{"formula": "a Si dangling bond (backed by two O and one Si) near the interface of SiO2 on Si(111)", "case": "1.4 Å into the amorphous SiO2 from interface 1, total charge -1, reaction: Si-H + H in a bond of the channel → bare Si + H2", "xc": "HISS", "remark": "one path at one site in one model; the bonds that change differ from those named; a lower spin state wasn't relaxed; the same calculation in HSE06 missed its lab check", "energy of the initial state relative to the neutral dangling bond alone, H2 in the gas and an electron at the conduction edge of Si [eV]": -0.79, "energy of the transition state relative to the neutral dangling bond alone, H2 in the gas and an electron at the conduction edge of Si [eV]": 1.15, "energy of the final state relative to the neutral dangling bond alone, H2 in the gas and an electron at the conduction edge of Si [eV]": 0.74}